Compound & Symmetry & Case & Functional & Remark & Result \\
\hline
HfZrO₄ & Pc & complex of fluorine substituting for oxygen and hydrogen at an interstitial site, 1Hf+2Zr-coordinated O site (mean 2.11 Å), net spin polarization 1 μB in the +1 charge state and 0 μB in the 0 charge state, 0 state taken in its metastable configuration & HSE06 hybrid DFT & one charge is never the lowest (negative U); such values missed their lab check & relaxation energy (charge +1, from the geometry of charge 0) 1.28 eV; Huang Rhys factor (charge +1, from the geometry of charge 0) 48; effective phonon energy (charge +1, along the +1/0 configuration coordinate) 22 meV; effective phonon energy (charge 0, along the +1/0 configuration coordinate) 25 meV \\
ethanethiol (EtSH) on the bare (110) facet of GaP & - & 0.80 intact molecules per nm² & RPBE-D3//r2SCAN+rVV10 & the same calculation in r2SCAN+rVV10 missed its lab check & adsorption energy (negative if bound) -0.97 eV \\
gaseous AsH2(NH2) & - & name: aminoarsine & binary-encounter-Bethe (BEB) theory on Hartree-Fock orbitals with an ωB97M-V threshold & this method missed its lab check & peak total electron-impact ionization cross section 7.42 Å² \\
gaseous ZrHF & - & name: fluorohydridozirconium & binary-encounter-Bethe (BEB) theory on G0W0 levels//ωB97X-D3(BJ) & not checked against measurements & peak total electron-impact ionization cross section 7.46 Å²; electron energy at the peak of the ionization cross section 68 eV \\